Simulation summary

Crystal, Case, Functional, Remark, Result
amorphous In-Ga-Zn-O (In:Ga:Zn = 4:2:3), "O atom (bonded to 3 In at 2.07 to 2.17 Å), defect-free, quenched sample 5", HSE06 on r2SCAN geometries, such values missed their lab check; a learned potential made the glass, quadrupole coupling C_Q of ¹⁷O 4.65 MHz
amorphous In-Ga-Zn-O (In:Ga:Zn = 3:1:2), "O atom (bonded to 1 In, 1 Ga and 2 Zn at 1.85 to 2.25 Å), defect-free, quenched sample 3", DFT-r2SCAN, such values missed their lab check; a learned potential made the glass, quadrupole coupling C_Q of ¹⁷O -2.77 MHz; field-gradient asymmetry η 0.46
InGaZnO₄ with an amorphous structure, "O atom (bonded to 1 Ga and 2 Zn; 3.40 Å from the defect) at an O vacancy holding one H (charge +1; as H on metal; the missing O was bonded to 1 Ga and 2 Zn; nearest metals Zn at 1.8 Å, Zn at 2.6 Å, Ga at 3.5 Å, Zn at 3.6 Å and Zn at 3.6 Å)", LAK on r2SCAN geometries, such values missed their lab check; a learned potential made the glass; includes a lasting rearrangement of the glass, quadrupole coupling C_Q of ¹⁷O 4.04 MHz
amorphous In-Ga-Zn-O (In:Ga:Zn = 5:1:6), "O atom (bonded to 1 In and 3 Zn at 1.92 to 2.12 Å), defect-free, quenched sample 4", HSE06 on r2SCAN geometries, such values missed their lab check; a learned potential made the glass, quadrupole coupling C_Q of ¹⁷O -2.49 MHz
amorphous In-Ga-Zn-O (In:Ga:Zn = 2:1:2), "O atom (bonded to 1 In and 3 Zn; 3.69 Å from the defect) at interstitial H (charge -1; as a hydroxyl; nearest metals Zn at 2.3 Å, Zn at 2.4 Å, In at 2.5 Å, In at 2.7 Å and In at 3.3 Å)", DFT-r2SCAN, "such values missed their lab check; a learned potential made the glass; metals trap two of the electrons, and in HSE06 such forms are almost never as stable as charge +1; includes a lasting rearrangement of the glass", quadrupole coupling C_Q of ¹⁷O -1.89 MHz; field-gradient asymmetry η 0.56
amorphous indium gallium oxide with an atomic In:Ga ratio of 3:1, "O atom (bonded to 2 In and 1 Ga; to 3 In without the defect; 2.27 Å from the defect) at an O vacancy (charge +2; the missing O was bonded to 1 In and 2 Ga; nearest metals Ga at 2.0 Å, Ga at 2.1 Å, In at 2.2 Å, Ga at 3.2 Å and In at 3.2 Å)", DFT-r2SCAN, such values missed their lab check; a learned potential made the glass, quadrupole coupling C_Q of ¹⁷O 5.79 MHz; field-gradient asymmetry η 0.48
amorphous In-Ga-Zn-O (In:Ga:Zn = 1:3:2), "O atom (bonded to 2 In and 1 Ga; 2.97 Å from the defect) at interstitial H (charge +1; as a hydroxyl; nearest metals Ga at 2.4 Å, Ga at 2.5 Å, Ga at 2.5 Å, Ga at 2.7 Å and In at 3.2 Å)", HSE06 on r2SCAN geometries, such values missed their lab check; a learned potential made the glass, quadrupole coupling C_Q of ¹⁷O 5.29 MHz
amorphous In-Zn oxide (In:Zn = 1:5), "O atom (bonded to 2 In and 1 Zn at 1.99 to 2.10 Å), defect-free, quenched sample 2", HSE06 on r2SCAN geometries, such values missed their lab check; a learned potential made the glass, quadrupole coupling C_Q of ¹⁷O -4.79 MHz
amorphous In-Ga-Zn oxide (In:Ga:Zn = 3:1:1), "O atom (bonded to 1 In and 2 Ga at 1.86 to 2.28 Å), defect-free, quenched sample 1", r2SCAN with semicore states, such values missed their lab check; a learned potential made the glass, quadrupole coupling C_Q of ¹⁷O 5.24 MHz
In₂O₃ with an amorphous structure, "O atom (bonded to 4 In; 3.70 Å from the defect) at an O vacancy holding one H (charge +1; as H on metal; the missing O was bonded to 4 In; nearest metals In at 2.0 Å, In at 2.1 Å, In at 2.4 Å, In at 2.4 Å and In at 3.7 Å)", LAK on r2SCAN geometries, such values missed their lab check; a learned potential made the glass, quadrupole coupling C_Q of ¹⁷O 3.19 MHz
amorphous Ga2O3, "O atom (bonded to 3 Ga; 3.58 Å from the defect) at an O vacancy (charge +2; the missing O was bonded to 3 Ga; nearest metals Ga at 1.7 Å, Ga at 2.0 Å, Ga at 2.0 Å, Ga at 3.0 Å and Ga at 3.5 Å)", DFT-r2SCAN, such values missed their lab check; a learned potential made the glass; includes a lasting rearrangement of the glass, quadrupole coupling C_Q of ¹⁷O 4.38 MHz; field-gradient asymmetry η 0.27
amorphous indium zinc oxide with an atomic In:Zn ratio of 1:1, "O atom (bonded to 2 In and 1 Zn; 3.21 Å from the defect) at an O vacancy (charge 0; the missing O was bonded to 1 In and 3 Zn; nearest metals Zn at 1.4 Å, Zn at 1.8 Å, Zn at 1.9 Å, In at 2.3 Å and Zn at 3.0 Å)", DFT-r2SCAN, such values missed their lab check; a learned potential made the glass, quadrupole coupling C_Q of ¹⁷O 4.68 MHz; field-gradient asymmetry η 0.44
amorphous In-Ga-Zn-O (In:Ga:Zn = 1:1:2), "O atom (bonded to 1 In, 1 Ga and 2 Zn at 2.02 to 2.11 Å), defect-free, quenched sample 4", DFT-r2SCAN, "such values missed their lab check; a learned potential made the glass; the sign means little, as η is near 1", quadrupole coupling C_Q of ¹⁷O 3.59 MHz; field-gradient asymmetry η 0.95
amorphous In-Ga-Zn-O (In:Ga:Zn = 1:4:1), "O atom (bonded to 2 In, 1 Ga and 1 Zn at 2.03 to 2.21 Å), defect-free, quenched sample 2", HSE06 on r2SCAN geometries, such values missed their lab check; a learned potential made the glass, quadrupole coupling C_Q of ¹⁷O -3.68 MHz
amorphous indium gallium oxide with an atomic In:Ga ratio of 1:2, "O atom (bonded to 2 In and 2 Ga; 2.81 Å from the defect) at an O vacancy holding one H (charge -1; as H on metal; the missing O was bonded to 1 In and 3 Ga; nearest metals In at 2.0 Å, Ga at 2.1 Å, Ga at 2.2 Å, Ga at 2.4 Å and Ga at 3.2 Å)", DFT-r2SCAN, "such values missed their lab check; a learned potential made the glass; metals trap two of the electrons, and in HSE06 such forms are almost never as stable as charge +1", quadrupole coupling C_Q of ¹⁷O -2.58 MHz; field-gradient asymmetry η 0.62
amorphous In-Ga-Zn-O (In:Ga:Zn = 3:2:1), "O atom (bonded to 3 In and 1 Ga; 3.03 Å from the defect) at interstitial H (charge -1; as a hydroxyl; nearest metals Ga at 2.4 Å, Zn at 2.6 Å, In at 2.7 Å, Ga at 2.8 Å and In at 2.9 Å)", LAK on r2SCAN geometries, "such values missed their lab check; a learned potential made the glass; it may ionize in a larger cell; metals trap two of the electrons, and in HSE06 such forms are almost never as stable as charge +1", quadrupole coupling C_Q of ¹⁷O -2.00 MHz